formula	system	theory	result
4H-SiC	niobium dopant on a silicon site, 4H polytype, q = -1, S = 1, Si(k) site, ≈C_3v	r²SCAN on HSE06 geometries	integrated spin density summed over all C sites 0.38 electrons; integrated spin density summed over all Nb sites 1.24 electrons; integrated spin density summed over all Si sites 0.38 electrons
diamond (C)	silicon-vacancy complex, q = 0, S = 1, approximate D3d symmetry	PBEsol on HSE06 geometries	integrated spin density summed over all C sites 1.94 electrons; integrated spin density summed over all Si sites 0.06 electrons